Calculated properties

According to LDA+U, VSnS4 (#156) has a maximum local spin moment of 1.407 Bohr magnetons.

According to r2SCAN, C40 vanadium disilicide (-2.4% strain along [11-20], no Poisson relaxation) (remark: doubtful) has an energy relative to the unstrained structure of 9.804 meV per atom.

According to r2SCAN, NaBe2BO3F2 (R32) (remark: doubtful: it relaxed to a cell whose proportions differ from the given one's by over 8%) has a conduction-band effective mass of 0.58 m0.

According to rev-vdW-DF2, Co3Fe (#221) has a total magnetic moment per atom of 1.8 μ_B/atom.

According to PBE+D3(BJ), WNbSSe3 (#156) (lattice parameters set to WTiSSe3 values) has a nearest-neighbor distance averaged over all atoms of 2.520 Å and a ⟨d⟩ from the Nb site to its 6 NNs of 2.521 Å.

According to PBEsol, PbSrZr2O6 (#123) has an atomic volume of 14 Å³ per atom.

Experimentally, unstrained ZnSe (F-43m) has a density of 5.27 g/cm³ (300 K). At the PBEsol level, zinc-blende ZnSe (-1.5% isotropic strain within the (001) plane) shows a D_calc of 5.441 g cm⁻³, a nearest-neighbor distance averaged over all atoms of 2.428 Å, a d_min(Zn–first shell) of 2.428 Å, a longest Zn–neighbour distance in the first coordination sphere of 2.428 Å and a strain perpendicular to the (001) plane of 1.784 %.

According to PET-OMat-S (machine-learned potential), Al2NP (#156) (remark: without LO-TO splitting) has a maximum zone-center phonon frequency (no LO-TO splitting) of 626 cm-1.

At the SevenNet-0 (machine-learned potential) level, vanadium dioxide (#139) (uniaxial strain ∥ [001]: +1%) shows an energy relative to the unstrained structure of 0.277 meV per atom and a stress along the uniaxial loading direction (positive for tension) of 0.358 GPa.

At the PBEsol level, Ge2ZrHfO6 (#25) shows a formation energy from the elements of -2.4 eV/atom.

At the r2SCAN level, LiAgAu2Cl8 (#2) shows a conduction-band effective mass of 1.08 m0.

According to HSE06@PBE, PbCdSeTe (#156) has a calculated E_gap of 0.8 eV.

According to PBEsol, InB4N5 (#160) (remark: doubtful: the result may have an error that comes from the set-up or the analysis) has a ⟨d⟩ from the In site to its 4 NNs of 2.534 Å.

At the SevenNet-l3i5+D3(BJ) (machine-learned potential) level, SnZnO2 (P4mm) shows a formation energy from the elements of -1.2 eV/atom.

According to r2SCAN, AlB2-type yttrium diboride has a frequency of the lowest Γ-point optical mode (negative values denote imaginary frequencies) of 351.4 cm-1.

At the MACE-MPA-0 (machine-learned potential) level, HYO2 (#31) shows an atomic volume of 12 Å³ per atom.